First-principles data

Co2Al3 (space group P-3m1) by SevenNet-l3i5 (machine-learned potential) → lowest Γ-point phonon frequency excluding acoustic modes (imaginary reported as negative) 203.2 1/cm
lithium platinate (space group C2/m, monoclinic) by r²SCAN → cell volume per atom 9 Å³/atom
In$_2$SSe$_2$ (space group I4$_1$md, tetragonal) by SevenNet-l3i5 (machine-learned potential) → C$_{11}$ 35.73 GPa, C$_{12}$ 6.29 GPa, C$_{13}$ 6.92 GPa, C$_{33}$ 29.53 GPa, C$_{44}$ 8.61 GPa
B4PN3 (space group Imm2) by HSE → reciprocal of the direction-averaged inverse hole effective mass 0.757 m₀
ordered Sn$_{0.3}$Si$_{0.7}$ (space group I$\bar{4}$m2, tetragonal), biaxial ε$_∥$ = -1%, (001) plane by GFN1-xTB (tight binding) → cell volume per atom 25 Å³/atom
Y$_2$AsTe (space group R3m, rhombohedral) by SCAN+rVV10 → computed VBM–CBM gap 0.0 eV
NaBrF$_2$ (space group P6$_3$/mmc, hexagonal), -1.5% [0001] uniaxial strain by r²SCAN → computed VBM–CBM gap 2.1 eV
BaEu₄Sc (space group P4/mmm, no. 123) by r²SCAN → magnetization M 5.2 μB/atom